[DFT (r2SCAN)] monoclinic ordered Si0.5Ge0.125Sn0.375 (P2, no. 3), +2.4% uniaxial strain along [001]: longest Sn bond length in the first coordination shell = 2.737 Å, ⟨ε⊥⟩ = -0.655 %
[DFT (r2SCAN)] orthorhombic BaCaAg2Sn2 (Imm2, no. 44), -0.75% biaxial strain in the (100) plane: longest Sn bond length in the first coordination shell = 3.603 Å, out-of-plane strain ε⊥ for the (100) orientation = 0.493 %
[DFT (r2SCAN)] Sn3Ge2 (Imm2): longest Sn bond length in the first coordination shell = 2.798 Å
[r2SCAN+D3(BJ)] monoclinic SnPtS3Se (Cm, no. 8), +3% uniaxial strain along [001]: longest Sn bond length in the first coordination shell = 2.671 Å, ⟨ε⊥⟩ = -1.080 %
[DFT (r2SCAN)] monoclinic In2SnBi2 (C2/m, no. 12), -0.5% biaxial strain in the (100) plane: longest Sn bond length in the first coordination shell = 3.821 Å, out-of-plane strain ε⊥ for the (100) orientation = 0.521 %
[r2SCAN+rVV10] Sn2PtS3Se3 (Cm), +2% biaxial strain in the (001) plane: longest Sn bond length in the first coordination shell = 2.708 Å, out-of-plane strain ε⊥ for the (001) orientation = -2.603 %
[DFT (r2SCAN)] orthorhombic ordered Sn0.125Si0.875 (Pmm2, no. 25), at 1 GPa: longest Sn bond length in the first coordination shell = 2.558 Å, ΔV/V = -1.111 %
[hybrid DFT (HSE06)] α-WSnO4, +0.75% biaxial strain in the (100) plane: longest Sn bond length in the first coordination shell = 2.382 Å, out-of-plane strain ε⊥ for the (100) orientation = -0.389 %
[DFT (r2SCAN)] α-SnS (Pnma, no. 62), at 4.5 GPa: longest Sn bond length in the first coordination shell = 2.636 Å, ΔV/V = -11.32 %
[DFT (r2SCAN)] monoclinic Pb2HgSn3Se6 (C2/m, no. 12), -3% uniaxial strain along [010]: longest Sn bond length in the first coordination shell = 3.482 Å, ⟨ε⊥⟩ = 0.891 %
[DFT (r2SCAN)] monoclinic Ag10InSn (C2/m, no. 12), -3% biaxial strain in the (001) plane: longest Sn bond length in the first coordination shell = 2.985 Å, out-of-plane strain ε⊥ for the (001) orientation = 4.982 %
[hybrid DFT (HSE06)] wurtzite-kesterite Ag2ZnSnS4, +1.5% biaxial strain in the (001) plane: longest Sn bond length in the first coordination shell = 2.422 Å, out-of-plane strain ε⊥ for the (001) orientation = -1.515 %